Formula	System	Method	Remark	log10 of the site-normalized net reaction rate in s⁻¹ at 150 °C, with competing channels neglected	log10 of the site-normalized net reaction rate in s⁻¹ at 250 °C, with competing channels neglected	log10 of the site-normalized net reaction rate in s⁻¹ at 350 °C, with competing channels neglected	log10 of the site-normalized net reaction rate in s⁻¹ at 450 °C, with competing channels neglected
noncrystalline SiO2 having OH at an areal density of 4.1 per nm², plus the surface species produced by O-H* + Ru(PhEt)(Et-chd) → O-Ru(PhEt)(Et-chd·H)*	reaction Ru(PhEt)(Et-chd·H)* + H2 → Ru(Et-chd·H)(H2)* + PhEt, 1.45 nm² surface unit cell, gas-phase pressure of 10 Pa	transition-state theory on ωB97M-V//r2SCAN+rVV10	not checked against measurements; a lower path may exist; from a constrained structure, not a true saddle; one patch of a glass that a learned potential made; the precursor's own reaction is doubtful; the slab has a lower form; with estimated vibrations	-21.9	-17.0	-13.7	-11.3